Calculated properties

Hg4SSe2Te in C2/m
functional: r²SCAN
average Hg-site bond length (6 nearest neighbors): 2.899 Å